Compound  Space group  Method  Result
Tl2SeCl2F4  I4/mmm, #139  r2SCAN  number of electrons in occupied 6s states per Tl atom 2.0; occupied Tl 6s band centre relative to the VBM -2.97 eV; number of electrons in occupied 6p states per Tl atom 0.4; occupied Tl 6p band centre relative to the VBM -3.06 eV; number of electrons in occupied 4p states per Se atom 1.9; occupied Se 4p band centre relative to the VBM -6.17 eV
Sr2MnPt4Ga3  P-4m2, #115  r2SCAN  number of electrons in occupied 3d states per Mn atom 5.5; DOS-weighted average of E − E_F over occupied Mn 3d states -3.41 eV; number of electrons in occupied 5d states per Pt atom 9.1; DOS-weighted average of E − E_F over occupied Pt 5d states -3.64 eV; number of electrons in occupied 4s states per Ga atom 1.4; DOS-weighted average of E − E_F over occupied Ga 4s states -6.76 eV
YbRh2Si2  I4/mmm, #139  r2SCAN  optical absorption per unit volume of a small spherical particle in water between 400 and 700 nm 22 μm²/μm³; optical absorption per unit volume of a small spherical particle in water between 700 and 1350 nm 5.3 μm²/μm³
Ti5MoBi2  I4/mmm, #139  r2SCAN  DOS at E_F with SOC 0.94 per eV per atom